Computed values

tetragonal niobium arsenide (space group I41md), suspended 0.61 nm diameter [110]-oriented nanowire, 8 atoms per repeat, as Nb4As4 by DFT-r2SCAN (remark: partly reconstructed from the ideal cut) → DOS at E_F 0.289 states/(eV atom)
cubic molybdenum (space group Im-3m), Mg solute substituting for Mo at the 71° mixed dislocation with Burgers vector 1/2⟨111⟩, Burgers vector 1/2⟨111⟩, line along ⟨111⟩, glide plane (110), one defect per 8.1 Å of line by DFT-PBEsol → bulk value of the shortest Mg bond length 2.76 angstrom, Löwdin partial charge of Mg in bulk material 1.17 e